Calculated properties

Within r2SCAN+rVV10, H2O adsorbed on a full inhibitor layer of ethanol (bound by EtOH + OH* → C2H5O* + H2O; 4.1 per nm²) on amorphous TiO2 with 4.1 OH per nm² (1.46 nm² cell) (remark: one patch of a glass that a learned potential made) is found to have a shortest adsorbate–surface O–Ti distance (O of the adsorbate, Ti of the surface) of 2.24 angstrom, a shortest adsorbate–surface H–O distance (H of the adsorbate, O of the surface) of 1.59 angstrom, a maximum O-H bond strain in the molecule on adsorption of 5 % and a net Bader charge of the adsorbed molecule of 0.01 e.
Within r2SCAN+rVV10, phenol adsorbed on clean (100)-oriented TiN surface (supercell area of 1.16 nm²) is found to have a shortest adsorbate–surface O–Ti distance (O of the adsorbate, Ti of the surface) of 2.41 angstrom, a shortest adsorbate–surface H–N distance (H of the adsorbate, N of the surface) of 2.14 angstrom and a net Bader charge of the adsorbed molecule of -0.08 e.